First-principles data

amorphous InGaZnO4, Ga atom (bonded to 4 O; 2.76 Å from the defect) at an O vacancy holding one H (charge -1; as H on metal; the missing O was bonded to 1 In, 2 Ga and 1 Zn; nearest metals Zn at 1.8 Å, Ga at 2.2 Å, Ga at 2.4 Å, In at 2.5 Å and Ga at 2.9 Å)
functional: r²SCAN
remark: not checked against measurements; a learned potential made the glass; it may ionize in a larger cell; metals trap two of the electrons, and in HSE06 such forms are almost never as stable as charge +1; includes a lasting rearrangement of the glass; without the cell's charged background, about 0.2 eV higher per unit of positive charge; with the core hole its sign may differ
initial-state Ga 1s core-level shift (CLS) from the mean Ga binding energy in the defect-free film: -0.05 eV
Ga 1s binding energy shift without final-state effects, relative to the same atom in the absence of the defect: 0.00 eV